First-principles data

At the HSE level, NiSeS (Pca21, No. 29) shows a theoretical Eg of 0.92 eV.